Compound & Space group & Theory & Cell volume per atom [Å³ per atom] \\
\hline
GeSi3 & P3m1 & PBE & 21.1 \\